DFT results

[r2SCAN+rVV10 with HSE06 band edges] Ta2B(101) on a ScAlN2(100) [wurtzite (11-20)] substrate (remark: this method failed a lab check: a barrier's change between two metals on one substrate): electron barrier height = 1.70 eV, hole barrier height = 2.51 eV